monoclinic ZrO2, Ga–C defect pair (Ga_Zr–C_O), charge +3, at a 3-fold site of O, C1 symmetry, local vibrational mode: the highest of 3, an asymmetric O-C-O stretch | PBEsol at r2SCAN's lattice (remark: its lab check passed, but had no case like this) | wave number within the harmonic approximation: 1443 cm-1
hydroxylated (101) face of α-cristobalite SiO2 with 4.9 OH nm⁻² present as single silanols, band of the Hf-O stretch of O bonded to B and Hf (one mode per cell) at the reacting site after the step B-O-H* + HfCl4 → B-O-HfCl3* + HCl (earlier: BCl3 binds at O-H and loses Cl as HCl, then H2O replaces the grafted group's Cl with OH, releasing HCl (twice)), computational cell 1.6 nm² in area | rev-vdW-DF2 (remark: such values missed their lab check in r2SCAN+rVV10; the product may have lower forms; less sure, as it couples to atoms that were held) | wave number (harmonic): 605 cm-1
β-phase Si3N4 (0001) surface with areal densities of 6.0 NH2/nm² and 6.0 NH/nm², band of the skeletal bend at Si bonded to C, N and two O (mixed with the skeletal bend at C bonded to two C and Si; skeletal bend at CH bonded to two C; the 2nd highest in wavenumber of 3 such; one mode per cell) at the reacting site after the step N-H* + SiPh(OMe)3 → N-SiPh(OMe)2* + MeOH, computational cell 1.5 nm² in area | rev-vdW-DF2 (remark: such values missed their lab check in r2SCAN+rVV10; the product may have lower forms; less sure, as it couples to atoms that were held) | wave number (harmonic): 481 cm-1
bare GaN(10-10) surface, gain peak (mostly the antisymmetric C-H stretch of CH3 bonded to N; the 2nd highest in wavenumber of 3 such) in the infrared difference spectrum (after less before, reacting groups only, field normal to the surface, 20 cm-1 line width) of the step Hf(NMe2)4 → Hf(NMe2)3* + NMe2*, computational cell 1.0 nm² in area | r2SCAN+rVV10 (remark: the product may have lower forms) | wave number (harmonic): 3015 cm-1
bare (0001)-oriented Ru, band of the antisymmetric C-H stretch of CH2 bonded to O and Ru (one mode per cell) at the reacting site after the step OMe* → H2C=O* + H* (earlier: OMe is adsorbed alone), computational cell 1.0 nm² in area | DFT-PBEsol (remark: such values missed their lab check in r2SCAN+rVV10; the product may have lower forms) | wave number (harmonic): 2973 cm-1
zinc-blende GaP, H–N defect pair (H_i–N_P), charge 0, C3v symmetry, local vibrational mode: the 3rd highest of 4, 2-fold degenerate | DFT-r2SCAN | wave number within the harmonic approximation: 483 cm-1 | harmonic vibrational frequency (64-site supercell, single k-point): 485 cm-1 | harmonic LVM frequency ω after D-for-H substitution at the defect: 470 cm-1 | harmonic LVM frequency (defect nitrogen as ¹⁵N instead of ¹⁴N): 469 cm-1
diamond cubic Si (space group Fd-3m), Cl–Se defect pair (Cl_i–Se_Si), charge 0, Cs symmetry, local vibrational mode: the only one, mainly a stretch of Si-Cl | RPBE at r2SCAN's lattice | harmonic vibrational frequency (64-site supercell, single k-point): 533 cm-1
a-HfO2 with 6.7 surface OH sites per nm², band of the O-H stretch of weakly hydrogen-bonded OH bonded to two Hf (the lower in wavenumber of 2 such; one mode per cell) at the reacting site after the step O-H* + HfCl4 → O-HfCl3* + HCl, computational cell 1.2 nm² in area | r2SCAN+rVV10 (remark: such values missed their lab check in r2SCAN+rVV10; one small patch, and a learned potential made the glass; the product may have lower forms) | wave number (harmonic): 3676 cm-1 | harmonic wavenumber after deuteration (H → D): 2677 cm-1
α-quartz GeO2 (space group P3121), H–vacancy defect pair (H_i–V_O), charge -1, C2 symmetry, local vibrational mode: the 2nd highest of 4, a bend or wag of H across its bond to O | PBEsol at r2SCAN's lattice (remark: the structure may be metastable in r2SCAN) | wave number within the harmonic approximation: 1022 cm-1
bare (111)-oriented Ir, band of the rock of CH3 bonded to N (the highest in wavenumber of 3 such; one mode per cell) at the reacting site after the step SiMe3* → SiMe2* + Me* (earlier: SiMe3(NMe2) dissociates at its bond to NMe2), computational cell 1.0 nm² in area | r2SCAN+rVV10 (remark: such values missed their lab check in r2SCAN+rVV10; the product may have lower forms) | wave number (harmonic): 1192 cm-1 | harmonic wavenumber after deuteration (H → D): 1049 cm-1
amorphous InGaZnO4 with 6.9 OH per nm², loss peak (mostly the antisymmetric N-C stretch of CH2 bonded to C and N) in the infrared difference spectrum (after less before, reacting groups only, field normal to the surface, 20 cm-1 line width) of the step O-H* + O-SiH2(NEt2)* → (O)2SiH2* + HNEt2 (earlier: SiH2(NEt2)2 binds at O-H and loses NEt2 as HNEt2), 1.2 nm² cell | r2SCAN+rVV10 (remark: such values missed their lab check in r2SCAN+rVV10; one small patch, and a learned potential made the glass; the product may have lower forms) | wave number (harmonic): 1178 cm-1
4H-SiC (space group P63mc), B on Si's site next to P on Si's site, 4H polytype, charge 0, Cs symmetry, local vibrational mode: the 2nd highest of 3 found about its light atoms, in a phonon gap | HSE06 at r2SCAN's lattice (remark: its lab check passed, but had no case like this; the defect has a further local mode, which wasn't calculated) | wave number within the harmonic approximation: 718 cm-1
bare (0001)-oriented Co, band of the bend of CH bonded to two C and Co (mixed with the bend of CH bonded to two C; the 2nd highest in wavenumber of 3 such; 2 modes per cell) at the reacting site after the step aniline → NHPh* + H* (aniline dissociates at a bond to H), computational cell 0.8 nm² in area | DFT-PBEsol (remark: such values missed their lab check in r2SCAN+rVV10; the product may have lower forms) | harmonic vibrational frequency (intensity-weighted average): 1059 cm-1
Mo(110) with 0.5 ML O in threefold hollows, (2×1), band of the rock of CH3 bonded to N (mixed with the antisymmetric N-C stretch of CH3 bonded to N; the 4th highest in wavenumber of 4 such; one mode per cell) at the reacting site after the step SiMe3(NMe2) → SiMe3* + NMe2*, computational cell 1.1 nm² in area | rev-vdW-DF2 (remark: such values missed their lab check in r2SCAN+rVV10; the product may have lower forms) | wave number (harmonic): 1000 cm-1